First-principles data

According to r2SCAN+D3(BJ), PtSeTe in C2/m (+0.75% shear strain between [010] and [001]) has a density of states within about 0.2 eV of the Fermi level of 0.334 states/eV per atom, an energy relative to the unstrained cell of 0.229 meV/atom and a shear stress of 0.415 GPa.